Computed values

Calculations on Na2MgHgF6 (#146) (uniaxial [1-100] strain of +0.5%) with r²SCAN (remark: without LO-TO splitting) yield a highest phonon wavenumber at q = 0 (without LO–TO splitting) of 459 1/cm. Calculations on NbTiCN (#160) with HSE06 (remark: without LO-TO splitting) yield a highest phonon wavenumber at q = 0 (without LO–TO splitting) of 685 1/cm. With r²SCAN, we obtain for HfTiMnPt (#99) (remark: without LO-TO splitting) a highest phonon wavenumber at q = 0 (without LO–TO splitting) of 318 1/cm. With HSE06, we obtain for Ca2Au2AsSb (P3m1) (remark: without LO-TO splitting) a highest phonon wavenumber at q = 0 (without LO–TO splitting) of 213 1/cm. With HSE06, we obtain for K2AuBr2Cl2 (Cmmm) (-1.5% biaxial strain in the (001) plane, other dimensions held) (remark: without LO-TO splitting) a highest phonon wavenumber at q = 0 (without LO–TO splitting) of 269 1/cm. Calculations on V5Cu (#65) with r²SCAN (remark: without LO-TO splitting) yield a highest phonon wavenumber at q = 0 (without LO–TO splitting) of 297 1/cm. Calculations on Hf4CoAl (I422) with PBEsol (remark: without LO-TO splitting) yield a highest phonon wavenumber at q = 0 (without LO–TO splitting) of 347 1/cm. With r²SCAN, we obtain for double perovskite strontium aluminum niobate (uniaxial [111] strain of +1.5%) (remark: without LO-TO splitting) a highest phonon wavenumber at q = 0 (without LO–TO splitting) of 839 1/cm.